crystal, space group, case, method, result
Y4Zr3O12, R-3, -, SevenNet-0+D3(BJ) (machine-learned potential), formation energy -3.52 eV/atom
Ti2IrSi2, C2/m, "(010) surface, 7.7 Å film", PET-OMAD-S (machine-learned potential), surface energy 2.36 J/m2
PdSr2 (001) surface, Pnma, 19.3 Å thick film, DFT (LDA), work function 1.30 eV
N2V3 (0001) surface, R-3c, 9.4 Å thick film, DFT (r2SCAN), surface energy 2.87 J/m2
Mg2Pd3Sn (10-10) surface, P-3m1, 11.7 Å thick film, PET-MAD-S 1.6 (machine-learned potential), surface energy 1.24 J/m2
I3InMn, -, "thin (110)-oriented layer, ≈8-Å-thick layer with the outermost I substituted by Cl, indices in the ordered crystal's lattice basis", DFT-PBEsol, ionization energy 5.66 eV
Cu2S2SeSn, Cmc2_1, -, DFT (r2SCAN), volume 21.0 Å³/atom
Y2RuFe3, P63/mmc, "(10-10) surface, 13.1 Å film", DFT-PBEsol, net magnetic moment 0.88 μB/atom